Calculated properties

HSE06 run on β-Si3N4, vacancy–C complex (V_{Si}–C_{Si}) (remark: C_Si–v_Si(+1) can rearrange into a lower defect; the host may rearrange around C_Si–v_Si(+1); C_Si–v_Si can rearrange into a lower defect; v_Si can rearrange into a lower defect) finished: pair binding energy for C_{Si}⁺ + V_{Si}⁰ ⇌ (C_{Si}-V_{Si})⁺ (energy cost of separating the pair) = 2.77 eV
r²SCAN run on diamond (C), N–As complex (N_{C}–As_{C}) finished: pair binding energy for As_{C}⁺ + N_{C}⁺ ⇌ (As_{C}-N_{C})²⁺ (energy cost of separating the pair) = -0.62 eV, pair binding energy for As_{C}⁺ + N_{C}⁰ ⇌ (As_{C}-N_{C})⁺ (energy cost of separating the pair) = 0.49 eV, pair binding energy for As_{C}⁺ + N_{C}⁻ ⇌ (As_{C}-N_{C})⁰ (energy cost of separating the pair) = 2.05 eV
HSE06 run on ferroelectric orthorhombic HfO2, Si–Sc complex (Si_{Hf}–Sc_{Hf}) (remark: the host may rearrange around Sc_Hf–Si_Hf(+2); the host may rearrange around Sc_Hf(+1)) finished: pair binding energy for Fermi level at the host's own trapped hole's level (energy cost of separating the pair) = 0.24 eV
PBE0 run on wurtzite ZnO (P63mc), F on O's site next to S on O's site finished: pair binding energy for F_{O}⁺ + S_{O}⁰ ⇌ (F_{O}-S_{O})⁺ (energy cost of separating the pair) = 0.04 eV
PBE0 run on beta-Ga2O3 (C2/m), F on O's site next to N on O's site (remark: F_O–N_O(+4) may not be converged) finished: pair binding energy for F_{O}⁺ + N_{O}³⁺ ⇌ (F_{O}-N_{O})⁴⁺ (energy cost of separating the pair) = -1.14 eV
HSE06 run on monoclinic InGaZnO4 (P2/m), vacancy–Hf complex (V_{Zn}–Hf_{In}), an ordered alloy (remark: the host may rearrange around v_Zn(0)) finished: pair binding energy for neutral defects (energy cost of separating the pair) = 2.44 eV
HSE06 run on bixbyite In2O3 (Ia-3), H–vacancy complex (H_{i}–V_{In}) finished: pair binding energy for Fermi level at the conduction band minimum (energy cost of separating the pair) = 2.55 eV, pair binding energy for neutral defects (energy cost of separating the pair) = 2.17 eV
HSE06 run on α-quartz GeO2 (P3121), vacancy of O next to interstitial H finished: pair binding energy for V_{O}⁰ + H_{i}⁺ ⇌ (V_{O}-H_{i})⁺ (energy cost of separating the pair) = 0.25 eV